compound  symmetry  case  theory  net spin moment [μ_B/atom]
Fe2Pd3  Cmcm  spins up-up-down-down  r²SCAN  0.00
CsNpAgS3  Cmcm  (001) in-plane biaxial strain of +3.6%, no out-of-plane cell relaxation  vdW-DF2  0.50